Simulation summary

Crystal, Space group, System, Functional, Result
Co1 Fe1 Ni2, P3̄m1, "(101̄0) face, 4.3 Å thick film", PBEsol, net magnetization 1.48 μB per atom
YRh4Si2, P42/mnm, "In substituting for Si, 1 in 8", MACE-MPA-0 (machine-learned potential), ΔE_sub 2.14 eV